First-principles data

HfWVC3 (space group P-3m1) (P = 15 GPa) was studied in PBEsol, where its density of states within about 0.4 eV of the Fermi level equals 0.407 states/eV per atom. ZrMn2 Laves phase was studied in PBEsol, where its density of states within about 0.4 eV of the Fermi level equals 1.316 states/eV per atom. Ta4WVC6 (space group P3m1) (-1.2% isotropic strain within the (0001) plane) was studied in PBE, where its density of states within about 0.4 eV of the Fermi level equals 0.377 states/eV per atom, its energy relative to the unstrained cell equals 6.200 meV/atom and its mean in-plane stress, positive in tension equals -7.493 GPa. Within PBEsol, Ru8CuAl7 (space group I4/mmm) (+1.5% biaxial strain in the (001) plane, other dimensions held) is found to have a density of states within about 0.4 eV of the Fermi level of 0.867 states/eV per atom, an energy relative to the unstrained cell of 8.754 meV/atom and a mean in-plane stress, positive in tension of 6.930 GPa. MnFe2Pt9 (space group P4/mmm) was studied in LDA (VWN), where its density of states within about 0.4 eV of the Fermi level equals 0.981 states/eV per atom, its spin polarisation near the Fermi level equals -19.96 % and its largest spin moment on one atom equals 3.661 μB. Within rev-vdW-DF2, Si7C6Ge (space group R3m) (at 1 GPa) (remark: doubtful) is found to have a density of states within about 0.4 eV of the Fermi level of 0.130 states/eV per atom. Within PBEsol, Co4NiGe10 (space group I4/mmm) (using the Co4NiSi10 cell parameters) is found to have a density of states within about 0.4 eV of the Fermi level of 0.298 states/eV per atom. Within PBE+D3(BJ), MoReS4 (space group P-3m1) (P = 2 GPa) (remark: doubtful) is found to have a density of states within about 0.4 eV of the Fermi level of 0.443 states/eV per atom. Within LAK, SnZr2NbO8 (space group P-4m2) (remark: doubtful) is found to have a density of states within about 0.4 eV of the Fermi level of 0.249 states/eV per atom. W4SeTe7 (space group Pm) (applied [001]–[010] shear of +3.38%) was studied in LDA, where its density of states within about 0.4 eV of the Fermi level equals 0.296 states/eV per atom. TiTaNb2Ni8 (space group R3m) was studied in r2SCAN+rVV10, where its density of states within about 0.4 eV of the Fermi level equals 1.255 states/eV per atom. Mg14SnSb (space group Amm2) (-0.8% isotropic strain within the (001) plane) was studied in LDA, where its density of states within about 0.4 eV of the Fermi level equals 0.412 states/eV per atom. Within PBE, Pt2S2SeTe (space group Cm) (uniaxial strain ε = -1% along [010]) is found to have a density of states within about 0.4 eV of the Fermi level of 0.250 states/eV per atom. Within r2SCAN+D3(BJ), TaTi2SnSe8 (space group P2/m) (P = 1 GPa) (remark: doubtful) is found to have a density of states within about 0.4 eV of the Fermi level of 0.291 states/eV per atom. Within PBEsol, Pb3C2Ge (space group Cmc21) (P = 8 GPa) is found to have a density of states within about 0.4 eV of the Fermi level of 0.322 states/eV per atom. Ta3NbCr2N6 (space group Pm) (spins antiparallel between neighbouring (001) planes) was studied in r2SCAN, where its density of states within about 0.4 eV of the Fermi level equals 0.357 states/eV per atom and its largest spin moment on one atom equals 2.188 μB.